{"formula": "trigonal YF₃ (yttrium fluoride)", "sg": "No. 165", "xc": "r²SCAN", "lattice thermal conductivity in its best direction at 300 K by the Boltzmann equation in r2SCAN [W/(m K)]": 2.03}
{"formula": "double perovskite strontium aluminum tantalate", "case": "temperature: 300", "xc": "r²SCAN", "lattice thermal conductivity in its best direction at 300 K by the Boltzmann equation in r2SCAN [W/(m K)]": 9.20, "mean lattice thermal conductivity with one isotope of each element at 300 K by the Boltzmann equation in r2SCAN [W/(m K)]": 9.22, "share of the heat-carrying phonons' scattering that is by four-phonon collisions at 300 K by the Boltzmann equation in r2SCAN [%]": 15.7, "free path beyond which half of the heat is carried at 300 K by the Boltzmann equation in r2SCAN [nm]": 6.9, "lattice thermal conductivity along a at 300 K by the Boltzmann equation in r2SCAN [W/(m K)]": 9.20, "lattice thermal conductivity along b at 300 K by the Boltzmann equation in r2SCAN [W/(m K)]": 9.20}